First-principles data

r2SCAN+U gives FeGd3O6 (Cmc21) a density ρ of 7.45 g/cc and an energy relative to competing phases of 9 meV/atom.